AcTc2O8I (space group P-3m1) by DFT-r2SCAN → field gradient Vzz (I) 16.8 ×10²¹ V/m², field gradient's asymmetry (I) 0.00, quadrupole coupling size (I) 279 MHz, highest NQR line (I) 83.7 MHz
monoclinic Rb2YPaSe4 (space group P2/m) by r2SCAN+rVV10 → field gradient Vzz (Y) 0.87 ×10²¹ V/m², field gradient's asymmetry (Y) 0.02
AgTeO2(NO3) (space group Pbcn) by DFT-r2SCAN → field gradient Vzz (Ag) -6.37 ×10²¹ V/m², field gradient's asymmetry (Ag) 0.52, field gradient Vzz (N) -1.02 ×10²¹ V/m², field gradient's asymmetry (N) 0.07, quadrupole coupling size (N) 0.506 MHz, highest NQR line (N) 0.389 MHz
Ba2AsN2 (space group C2/m) by r2SCAN+rVV10 → field gradient Vzz (Ba) 4.52 ×10²¹ V/m², field gradient's asymmetry (Ba) 0.47, quadrupole coupling size (Ba) 25.8 MHz, highest NQR line (Ba) 13.4 MHz, field gradient Vzz (As) 5.71 ×10²¹ V/m², field gradient's asymmetry (As) 0.69